GaAs [F-43m] (under a constant hydrostatic pressure of 4 GPa, in tension along [100], other stresses relaxed, stress and strain counted from the hydrostatic state) was studied in r2SCAN, where its shortest interatomic distance d(Ga–As) at the highest stress for pairs that were neighbours before straining equals 2.58 Å and its max. Ga-As interatomic distance at max. stress (zero-strain neighbor list) equals 2.58 Å.